Computed values

Calculations on the (110) facet of intermetallic Au3Ag2 in I4/mmm, No. 139 (6.1 Å film) with DFT (r2SCAN) yield a work function of 4.77 eV.
Calculations on a (100)-oriented film of Sc2Se (scandium selenide) (about 7 Å thick, with Lu for the outermost Sc) with DFT (PBEsol) yield a work function of 3.41 eV.
Calculations on the (010) facet of UReB4 (uranium rhenium boride) in Cmmm, No. 65 (4.6 Å film) with DFT (PBEsol) yield a work function of 3.31 eV.
With HISS+SOC, we obtain for the (110) surface of MgYHgTl in F-43m (15.3 Å film) a work function of 4.00 eV.
Calculations on the (100) facet of intermetallic TaW3Mo4 in Immm, No. 71 (7.9 Å film) with hybrid DFT (HSE06) yield a work function of 4.12 eV.
With GAM, we obtain for the (100) facet of intermetallic AgIn8 in I4/mmm, No. 139 (19.6 Å film) a work function of 3.79 eV.
With HISS, we obtain for the (010) facet of intermetallic Ag5In2Sn2 in P-1, No. 2 (10.2 Å film) a work function of 4.11 eV.
With DFT (r2SCAN), we obtain for the (101) facet of CuGa2Te4 (copper gallium telluride) in I-42m, No. 121 (15.5 Å film) a work function of 5.34 eV.
With vdW-DF-cx, we obtain for a (0001) film of Nb4W3 (about 13 Å thick ({111} on the underlying cubic axes), with Mo for the outermost W) a work function of 4.24 eV.
Calculations on a sheet of Cu2Bi2O2SSe in P4mm (1 layer) with SOGGA (remark: doubtful) yield a work function of 5.66 eV.
Calculations on the (001) facet of molybdenum in Pm-3n, No. 223 (8.1 Å film) with DFT (r2SCAN) yield a work function of 4.21 eV. As measured, Mo (Im-3m) has a work function of 4.4 eV (single crystal, (001) face).
With DFT (LDA), we obtain for the (0001) facet of intermetallic Ni3Cu2Al in P-3m1, No. 164 (12.3 Å film) a work function of 5.06 eV.
With DFT (r2SCAN), we obtain for a (010)-oriented film of intermetallic TaRu (about 10 Å thick, with Ni for the outermost Ru) a work function of 5.03 eV.
With hybrid DFT (HSE06), we obtain for a (11-20)-oriented film of intermetallic SrCu3 (about 10 Å thick, with Au for the outermost Cu) a work function of 3.27 eV.
Calculations on the (11-20) facet of InTeS2 in R-3m, No. 166 (7.5 Å film) with TASK yield a work function of 4.23 eV.
Calculations on the (010) facet of Ni5Si (nickel silicide) in Cmmm, No. 65 (5.1 Å film) with LDA+SOC yield a work function of 5.28 eV.